Crystal & Space group & Method & Average Cd-site bond length (2 nearest neighbors) [angstrom] \\
\hline
Ba2Ir2Al7Cd & P2/m & r2SCAN & 2.642 \\
H$_{2}$CdF$_{4}$ & C2/m, no. 12 & rev-vdW-DF2 & 2.349 \\